DFT results

At the DFT-LDA level, a neutral As vacancy in InGa2P2As (space group Cm) (36-atom cell, from the pure elements) (remark: doubtful: it includes the strain energy of another functional's geometry) shows a defect formation enthalpy ΔHf of 3.3 eV. According to PET-OMat-S (machine-learned potential), a neutral P vacancy (V_P) (site 2 of 2) in As1 In4 P2 Sb1 (space group R3m) (pure-element reservoirs, 32-atom supercell) has a defect formation enthalpy ΔHf of 1.7 eV.